Simulation summary

compound; system; theory; remark; ⁷¹Ga quadrupole coupling constant (C_Q) [MHz]; electric field gradient asymmetry parameter
InGaZnO4 (amorphous); Ga atom (bonded to 4 O at 1.83 to 1.90 Å), defect-free, quenched sample 4; r2SCAN; "such values missed their lab check; a learned potential made the glass; the sign means little, as η is near 1"; -14.7; 0.99